{"compound": "InGaZnO₄ (indium gallium zinc oxide)", "space_group": "P2/m, no. 10", "system": "defect pair of a N substitutional on O and a vacant Ga site, modeled as an ordered alloy", "method": "DFT-r2SCAN", "remark": "the host may rearrange around N_O–v_Ga(0); the host may rearrange around v_Ga(0); v_Ga can rearrange into a lower defect", "binding energy Eb for N_O× + Va_Ga× ⇌ (N_O–Va_Ga)× (positive = bound) [eV]": 3.27}
{"compound": "Ca₂HfZrO₆ (calcium hafnium zirconium oxide)", "space_group": "P2₁/c, no. 14", "system": "Al substitutional on Hf", "method": "r²SCAN with HSE06 band edges", "remark": "further charges may be stable", "emission FWHM at 300 K for electron capture in charge state 0 [eV]": 0.73}
{"compound": "Mg₂ZnP₂ (magnesium zinc phosphide)", "space_group": "P3m1, no. 156", "system": "Zn antisite on the P site, 1a site at (0, 0, 0.61)", "method": "r²SCAN with HSE06 band edges", "remark": "further charges may be stable", "ε(3+/+) − Ev [eV]": 0.49, "Ec − ε(3+/+) [eV]": 1.16, "ε(+/0) − Ev [eV]": 0.80, "Ec − ε(+/0) [eV]": 0.85, "ε(0/−) − Ev [eV]": 0.97, "Ec − ε(0/−) [eV]": 0.68}
{"compound": "YB₆ (yttrium boride)", "space_group": "Pm-3m, no. 221", "system": "dilute Ga solute", "method": "DFT-r2SCAN", "remark": "it replaces Y", "solution energy referenced to the solute chemical potential at saturation [eV]": 0.66, "volume change ΔV [Å³ per solute atom]": 4.4, "strongest solute–vacancy binding energy among neighboring sites [eV]": -0.33}
{"compound": "Mg2Cu3Si", "space_group": "P63/mmc", "system": "(10-11) surface, ending in half a plane of MgCu over Si", "method": "DFT-r2SCAN", "workfunction [eV]": 4.31}
{"compound": "K3FeO3", "space_group": "C2/m", "system": "(001) surface, ending in half a plane of K over K", "method": "r²SCAN+U", "remark": "The ionisation energy lies outside the usual range, so it may be wrong", "γ_surf [J/m2]": 0.53}
{"compound": "LaTi₂O₅ (lanthanum titanium oxide)", "space_group": "Pmmn, no. 59", "system": "(010) surface, terminated by O over Ti", "method": "DFT-r2SCAN", "Δz of surface O (positive away from the slab center) [Å]": 0.03}
{"compound": "β-N₄Si₃", "system": "defect pair of a Mg substitutional on Si and the H interstitial", "method": "DFT-r2SCAN", "binding energy Eb for Mg_Si′ + Hᵢ• ⇌ (Mg_Si–Hᵢ)× (positive = bound) [eV]": 1.19, "binding energy Eb for Mg_Si′′ + Hᵢ• ⇌ (Mg_Si–Hᵢ)′ (positive = bound) [eV]": 1.86, "binding energy Eb for Mg_Si′′ + Hᵢ′ ⇌ (Mg_Si–Hᵢ)′′′ (positive = bound) [eV]": -0.78}
{"compound": "Ag2PdIrF8", "space_group": "P-1", "system": "(110) surface, ending in F over F, F and AgF", "method": "DFT-r2SCAN", "γ_surf [J/m2]": 0.14}
{"compound": "(001) AuSbTe surface", "space_group": "C2/c, no. 15", "system": "terminated by Sb over Au", "method": "r²SCAN+rVV10", "mean in-plane tensile surface stress [N/m]": -0.5}
{"compound": "CuInHfS₄ (copper indium hafnium sulfide)", "space_group": "Imma, no. 74", "system": "vacant Hf site", "method": "r²SCAN with HSE06 band edges", "remark": "further charges may be stable", "ε(2−/4−) − Ev [eV]": 0.83, "Ec − ε(2−/4−) [eV]": 0.47}
{"compound": "orthorhombic CaGeO₃ perovskite", "system": "Ge antisite on the Ca site, optimal growth conditions for forming the defect", "method": "r²SCAN with HSE06 band edges", "remark": "further charges may be stable", "formation energy in the +2 charge state with the Fermi level at the valence band maximum [eV]": -2.73, "formation energy in the +1 charge state with the Fermi level at the valence band maximum [eV]": -0.31, "formation energy in the 0 charge state with the Fermi level at the valence band maximum [eV]": 2.02}
{"compound": "GdPtSb", "space_group": "F-43m", "system": "(111) surface, ending in Gd over Pt, from the bulk band edges", "method": "DFT-HSE06", "electron affinity (EA) [eV]": 2.02}
{"compound": "Ruddlesden-Popper Ba₂O₄Sn", "system": "vacant Ba site", "method": "DFT-HSE06", "ε(2+/−) − Ev [eV]": 0.58, "Ec − ε(2+/−) [eV]": 3.79, "ε(−/2−) − Ev [eV]": 0.97, "Ec − ε(−/2−) [eV]": 3.40}
{"compound": "wurtzite GaN", "system": "defect pair of a C substitutional on Ga and a Si substitutional on Ga", "method": "DFT-HSE06", "binding energy Eb for p-type limit, EF = Ev (positive = bound) [eV]": -0.20, "binding energy Eb for EF = Ev + Eg/2 (positive = bound) [eV]": -0.04, "binding energy Eb for n-type limit, EF = Ec (positive = bound) [eV]": 0.59, "binding energy Eb for neutral pair from neutral constituents (positive = bound) [eV]": 0.59}
{"compound": "IrS₂ (iridium sulfide)", "space_group": "Pnma, no. 62", "system": "H interstitial", "method": "r²SCAN with HSE06 band edges", "ε(+/−) − Ev [eV]": 0.77, "Ec − ε(+/−) [eV]": 0.36}
{"compound": "(021) intermetallic Pt₃Cd surface", "space_group": "Cmmm, no. 65", "system": "terminated by Pt₃Cd over Pt₃Cd", "method": "DFT-r2SCAN", "workfunction [eV]": 5.02}
{"compound": "wurtz-stannite Cu₂S₄SiZn", "system": "Zn antisite on the Cu site, optimal growth conditions for forming the defect", "method": "r²SCAN with HSE06 band edges", "formation energy in the +1 charge state with the Fermi level at the valence band maximum [eV]": -0.43, "formation energy in the -1 charge state with the Fermi level at the valence band maximum [eV]": 4.44}
{"compound": "As₃Ga₄P", "space_group": "P-43m, no. 215", "system": "vacant Ga site", "method": "DFT-HSE06", "ε(3+/+) − Ev [eV]": 0.31, "Ec − ε(3+/+) [eV]": 1.36, "ε(+/2−) − Ev [eV]": 0.65, "Ec − ε(+/2−) [eV]": 1.02, "ε(2−/3−) − Ev [eV]": 0.85, "Ec − ε(2−/3−) [eV]": 0.82}
{"compound": "TiSnO3", "space_group": "P21/m", "system": "(011) surface, ending in Sn over O, from the bulk band edges", "method": "DFT-HSE06", "electron affinity (EA) [eV]": 2.78}
{"compound": "alpha-quartz O₂Si", "system": "defect pair of a F substitutional on O and a Mg substitutional on Si", "method": "DFT-HSE06", "remark": "the host may rearrange around F_O–Mg_Si(+2); shallow levels aren't counted", "max. stable charge state [e]": 2}
{"compound": "Bi2O2(SO4)", "space_group": "C2/c", "system": "Pb on Bi's site, in the growth that favours it most", "method": "r²SCAN with HSE06 band edges", "defect formation enthalpy with the Fermi energy at midgap [eV]": 0.05}
{"compound": "ZrGe₀.₉Si₀.₁O₄", "space_group": "I4₁/a, no. 88", "system": "random alloy", "method": "DFT-HSE06", "calculated E_gap with SO coupling [eV]": 5.80, "calculated Eg^dir [eV]": 6.02, "calculated band-gap bowing [eV]": 0.14}
{"compound": "SrMgNiH₄ (strontium magnesium nickel hydride)", "space_group": "P2₁3, no. 198", "system": "vacant H site, 4a site at (0.93, 0.93, 0.93)", "method": "r²SCAN with HSE06 band edges", "remark": "further charges may be stable", "0–0 transition energy for electron capture starting from charge state +1 [eV]": 1.55, "structural relaxation energy after a defect of charge +1 captures an electron [eV]": 0.40, "mean energy of the phonons coupled to electron capture by a center of charge +1 [meV]": 41, "S (Huang–Rhys, lower bound) for e⁻ capture at q = +1": 9.8, "classical barrier height Eb for radiationless electron capture at defect charge +1 [eV]": 0.81, "PL peak position for radiative electron capture by the +1 charge state [eV]": 1.14}